DFT results

[ωB97M-V/SMD//B3LYP-D4 with no outer waters] [Cr(NH3)2(H2O)4]³⁺(aq), octahedral, quartet: intrinsic atomic orbital charge on Cr = 1.58 e, mean intrinsic atomic orbital charge per ammonia ligand = 0.29 e, mean intrinsic atomic orbital charge per water ligand = 0.21 e, intrinsic atomic orbital charge on the most positive H = 0.455 e, spin population on Cr = 3.02